Q: What does HSE06 give for a Cr-on-Ga substitution (Cr(Ga)) in wurtzite gallium mononitride (charge +1, spin 1, about C3v symmetry, nucleus: Ga with 4 N at 1.93 to 2.00 Å, 3.18 Å from the atom with the most spin, mean of 3 alike) (remark: the isotropic part lacks core polarization)?
A: The gallium-69 hyperfine parameter along the principal axis of weakest coupling is 24.6 MHz, the ⁶⁹Ga principal hyperfine coupling constant (second largest in magnitude) is 24.7 MHz and the gallium-69 hyperfine parameter along the principal axis of strongest coupling is 30.1 MHz.